According to r2SCAN, an O atom (bonded to 3 In and 1 Ga; 3.10 Å from the defect) at an O vacancy holding one H (charge -1; as H on metal; the missing O was bonded to 4 In; nearest metals In at 1.9 Å, In at 2.0 Å, In at 2.5 Å, In at 2.7 Å and Ga at 3.6 Å) in amorphous InGaZnO4 of low density (5.53 g/cm³) (remark: such values missed their lab check; a learned potential made the glass; metals trap two of the electrons, and in HSE06 such forms are almost never as stable as charge +1; includes a lasting rearrangement of the glass; the sign means little, as η is near 1) has a quadrupole coupling C_Q of ¹⁷O of -2.06 MHz and a field-gradient asymmetry η of 0.94.